DFT results

a film of In(101) on HfSiO4(100) was studied in r²SCAN+rVV10 (remark: this method failed a lab check: work of separation), where its W_sep equals 0.547 J m⁻². monolayer BiOCl on TaS2 was studied in r²SCAN+rVV10, where its work per unit area to rigidly separate the interface equals 0.230 J m⁻², its interface distance d equals 3.23 Å, its work function Φ of the contact equals 6.08 eV and its change in vacuum level upon adsorption of the 2D material equals -0.0535 eV. Fm-3m SrO(100) on I4/mcm Ba3SiO5(001) was studied in r²SCAN+rVV10 with HSE06 band edges, where its valence band discontinuity ΔE_v (positive if higher in the film) equals -1.29 eV and its conduction band discontinuity ΔE_c (positive if higher in the film) equals -1.46 eV. HfMoC2 (space group P63/mmc) was studied in r2SCAN, where its strain ε of the best symmetry-retaining coincidence lattice with AlN(0001) equals 0.6 %, its area of the smallest interface cell matching the AlN(0001) substrate to within 2% equals 8 Å², its misfit strain for the best simple symmetry-preserving match to AlN(0001) equals 0.6 % and its epitaxial strain on AlN(0001) (best simple match) equals 0.6 %. Within r2SCAN, Ca2HfGeO6 (space group R3) is found to have a D_calc of 5.67 g/cm^3, a decomposition energy ΔE_d (compound minus competing phases) of 98 meV/atom and an energy of cohesion of 6.15 eV atom⁻¹. Within r²SCAN+rVV10, a film of LiI(100) on RbH(100) is found to have a W_sep of 0.226 J m⁻², a shortest interfacial contact distance of 3.55 Å and an interfacial dipole of 0.843 eV. Within r²SCAN+rVV10, Sc6Ni3Bi4 (space group P-4m2) (remark: the magnetic order is undecided) is found to have a largest site-resolved magnetic moment of 0.44 μ_B, a magnetisation μ_0M of 0.06 T, a spin polarization ratio at the Fermi energy (absolute value) of 22 % and an energy of the lowest non-ferromagnetic order relative to the ferromagnetic state of 0.0 meV per magnetic atom. Within r²SCAN+rVV10 with HSE06 band edges, RbBr(100) on Ca2ZnN2(001) is found to have a valence band discontinuity ΔE_v (positive if higher in the film) of -4.20 eV and a conduction band discontinuity ΔE_c (positive if higher in the film) of -0.442 eV. the InxGa1−xAs (x = 0.4375)/GaAs1−xSbx (x = 0.25) interface (substrate: In0.375Al0.625As(001)) was studied in HSE06+SOC, where its conduction band discontinuity ΔE_c (positive if higher in the second layer) equals 0.277 eV, its valence band discontinuity ΔE_v (positive if higher in the first layer) equals -0.254 eV, its theoretical bandgap of the first layer equals 0.719 eV and its theoretical bandgap of the second layer equals 0.742 eV. a film of ZnSiO3(110) on AlF3(01-12) was studied in r²SCAN+rVV10, where its W_sep equals 1.18 J m⁻², its shortest interfacial contact distance equals 1.77 Å and its interfacial dipole equals -1.79 eV. Ba on a Cd2SeTe(001) substrate was studied in r²SCAN with HSE06 band edges (remark: this method failed a lab check: a barrier's change between two contacts on one III–V crystal; this method failed a lab check: a barrier's change between two nitrides or other such compounds on Si or Ge), where its electron injection barrier equals -0.229 eV and its hole injection barrier equals 1.33 eV. the Ni3Sn4(100)/Cu2SiSe3(010) interface was studied in r²SCAN+rVV10 with HSE06 band edges (remark: this method failed a lab check: a barrier's change between two metals on one substrate), where its electron injection barrier equals 0.608 eV and its hole injection barrier equals 0.806 eV.